{"formula": "ScN", "sg": "P63mc", "case": "on the lattice of InN", "xc": "GGA-PBE", "arithmetic mean of the Voigt and Reuss shear moduli [GPa]": 50.94, "Hill Young's modulus E_H [GPa]": 126.8, "C11 [GPa]": 162.8, "C12 [GPa]": 60.36, "C13 [GPa]": 50.15}
{"formula": "Fe3Co5", "sg": "No. 25", "case": "-1.5% uniaxial strain along [001]", "xc": "GGA-PBE", "a [Å]": 2.858, "cell length b [Å]": 4.000, "c-axis lattice parameter [Å]": 7.913, "density ρ [g/cm^3]": 8.486, "average nearest-neighbour interatomic distance [Å]": 2.418, "shortest Fe–neighbor distance in the first coordination shell [Å]": 2.392}
{"formula": "TaSTe", "sg": "No. 160", "xc": "r2SCAN+D3(BJ)", "density of states within about 0.2 eV of the Fermi energy [states/eV per atom]": 0.921, "⟨v_F⟩ [10⁵ m/s]": 2.197}
{"formula": "MoRuN2", "sg": "No. 156", "case": "at 20 GPa", "xc": "r²SCAN", "relative change in volume ΔV/V_0 [%]": -6.108}
{"formula": "In3GaTe2Se2", "sg": "No. 156", "case": "+1.6% biaxial strain in the (0001) plane", "xc": "r2SCAN+D3(BJ)", "strain along the (0001) plane normal [%]": -1.024}
{"formula": "InCoO3", "sg": "No. 194", "xc": "GGA-PBE", "a [Å]": 3.324, "c-axis lattice parameter [Å]": 11.97, "density ρ [g/cm^3]": 6.430, "average nearest-neighbour interatomic distance [Å]": 1.976}
{"formula": "MnRuPtCo", "sg": "No. 99", "xc": "GGA-PBE", "remark": "not the ground state", "V/N [Å^3/atom]": 13.4}
{"formula": "CrAlF5", "sg": "No. 71", "xc": "GGA-PBEsol", "density of states within about 0.2 eV of the Fermi energy [states/eV per atom]": 0.180, "spin polarization near the Fermi level [%]": 100, "maximum site-projected spin moment [μ_B]": 3.496}
{"formula": "CuInW2O8", "sg": "P2", "xc": "GGA-PBEsol", "formation energy [eV atom⁻¹]": -1.86}
{"formula": "yttrium orthoaluminate", "sg": "No. 167", "case": "+1.12% shear strain between [0001] and [1-100]", "xc": "GGA-PBEsol", "remark": "without LO-TO splitting", "top zone-centre optical mode [cm-1]": 763}
{"formula": "TiSnSSe3", "sg": "No. 156", "xc": "SevenNet-l3i5+D3(BJ) (machine-learned potential)", "arithmetic mean of the Voigt and Reuss shear moduli [GPa]": 17.68, "Hill Young's modulus E_H [GPa]": 45.70, "C11 [GPa]": 105.9, "C12 [GPa]": 39.30, "C13 [GPa]": 19.52, "C33 [GPa]": 31.06}
{"formula": "Ag2CoSn", "sg": "Pm", "case": "no spin", "xc": "r2SCAN+rVV10", "density of states within about 0.4 eV of the Fermi energy [states/eV per atom]": 0.715}